| formula | case | method | remark | upper bound on the rate constant as log10(k/s⁻¹), 300 °C, 100 Pa N2 |
|---|---|---|---|---|
| the gas-phase reaction W(C6H6)2 → W(C6H6) + C6H6 | - | a collision-limit estimate on CCSD(T)//PBE0-D3(BJ) with Lindemann falloff | not checked against measurements; a ground state's spin is unsure; the products need a change of spin | -16.7 |
| gas-phase reaction WO2Br → WO2 + Br | - | a collision-limit estimate on PBE0-D3(BJ) with Lindemann falloff | not checked against measurements | -24.1 |
| gas-phase reaction CH3N(CH3)CH2C(CH3)O → CH3N(CH2)CH3 + CH3CO | - | a collision-limit estimate on ωB97M(2)//PBE0-D3(BJ) with Lindemann falloff | not checked against measurements | -8.3 |
| the gas-phase reaction Al(EtCp)(CH3)2 → AlH(CH3)2 + cyclo[C(CHCH3)CHCHCHCH] | - | transition-state theory on ωB97M-V//PBE0-D3(BJ) with Lindemann falloff | this method missed its lab check on main-group rates; the saddle lies below the separated products; a bond opens before this saddle, over an unknown barrier | -3.1 |
| gas-phase reaction Al(C2H5)2Cp → Al(C2H5)Cp + C2H5 | - | a collision-limit estimate on PBE0-D3(BJ) with Lindemann falloff | not checked against measurements | -5.8 |
| gas-phase reaction Al(C2H5)2(CH3) → Al(C2H5)(CH2)(CH3) + CH3 | - | a collision-limit estimate on CCSD(T)//PBE0-D3(BJ) with Lindemann falloff | not checked against measurements | -11.6 |
| gas-phase reaction Al(CH3CH(CH2)CH3)2(hfac) → Al(CH3CH(CH2)CH3)2 + hfac | hfac: hexafluoroacetylacetonate | a collision-limit estimate on r2SCAN-D4//PBE0-D3(BJ) with Lindemann falloff | not checked against measurements | -30.2 |
| gas-phase reaction cyclo[C(C(CH2)(CH3))CHCHC(CH3)CHCH] → cyclo[C(C(CH2)2)CHCHC(CH3)CHCH] + H | - | a collision-limit estimate on ωB97M-V//PBE0-D3(BJ) with Lindemann falloff | not checked against measurements | -17.0 |
| gas-phase reaction Al(EtCp) → Al + EtCp | - | a collision-limit estimate on PBE0-D3(BJ) with Lindemann falloff | not checked against measurements | -17.1 |
| gas-phase reaction Ni(tmeda)Cl2 → Ni(CH3N(CH2)CH2CH2N(CH3)CH3)Cl + HCl | tmeda: tetramethylethylenediamine | transition-state theory on ωB97M(2)//PBE0-D3(BJ) with Lindemann falloff | the same calculation in ωB97M-V missed its lab check on main-group rates; the saddle lies below the separated products; a ground state's spin is unsure; a bond opens before this saddle, over an unknown barrier | -5.9 |
| gas-phase reaction BHCl2 → BHCl + Cl | - | a collision-limit estimate on PBE0-D3(BJ) with Lindemann falloff | not checked against measurements | -33.0 |
| gas-phase reaction HN(CH3)2 → CH3NH + CH3 | - | a collision-limit estimate on PBE0-D3(BJ) with Lindemann falloff | not checked against measurements | -11.6 |
| gas-phase reaction AlH2Cp → AlH2 + Cp | - | a collision-limit estimate on CCSD(T)//PBE0-D3(BJ) with Lindemann falloff | not checked against measurements | -11.7 |
| gas-phase reaction Rh(EtCp)(cod) → Rh(EtCp) + cod | cod: 1,5-cyclooctadiene | a collision-limit estimate on PBE0-D3(BJ) with Lindemann falloff | not checked against measurements; the products need a change of spin | -10.8 |
| gas-phase reaction CO2 → CO + O | - | a collision-limit estimate on ωB97M(2)//PBE0-D3(BJ) with Lindemann falloff | not checked against measurements; the products need a change of spin | -37.5 |
| gas-phase reaction Al(CH3CH(CH2)CH3)3 → Al(CH3CH(CH2)CH3)2(CH3CHCH2) + CH3 | - | a collision-limit estimate on CCSD(T)//PBE0-D3(BJ) with Lindemann falloff | not checked against measurements | -9.6 |
| gas-phase reaction CH2CHCHCHCCH → CH2CCHCHCCH + H | - | a collision-limit estimate on ωB97M(2)//PBE0-D3(BJ) with Lindemann falloff | not checked against measurements | -19.8 |
| gas-phase reaction Al(CH3CH(CH2)CH3)2(MeCp) → Al(CH3CH(CH2)CH3)(MeCp) + CH3CH(CH2)CH3 | - | a collision-limit estimate on PBE0-D3(BJ) with Lindemann falloff | not checked against measurements | -5.9 |
| gas-phase reaction Co(CO)3(NO) → Co(CO)3 + NO | - | a collision-limit estimate on PBE0-D3(BJ) with Lindemann falloff | not checked against measurements | 1.2 |
| gas-phase reaction Al(iPr-amd)(C2H5)2 → Al(iPr-amd)(C2H5) + C2H5 | iPr-amd: N,N'-diisopropylacetamidinate | a collision-limit estimate on PBE0-D3(BJ) with Lindemann falloff | not checked against measurements | -9.1 |
| gas-phase reaction WF5 → WF4 + F | - | a collision-limit estimate on CCSD(T)//PBE0-D3(BJ) with Lindemann falloff | not checked against measurements | -23.7 |
| the gas-phase reaction NbBr4 → NbBr3 + Br | - | a collision-limit estimate on CCSD(T)//PBE0-D3(BJ) with Lindemann falloff | not checked against measurements | -14.2 |
| the gas-phase reaction AlH2(N(CH3)2) → AlH2(CH3NCH2) + H | - | a collision-limit estimate on ωB97M(2)//PBE0-D3(BJ) with Lindemann falloff | not checked against measurements | -17.3 |
| gas-phase reaction BBr3 → BBr2 + Br | - | a collision-limit estimate on ωB97M(2)//PBE0-D3(BJ) with Lindemann falloff | not checked against measurements | -24.3 |